formula & space group & method & isochoric specific heat at 298 K [J/(g K)] \\
\hline
SrCa$_{2}$Se$_{3}$ & P-3m1 & r2SCAN+rVV10 & 0.354 \\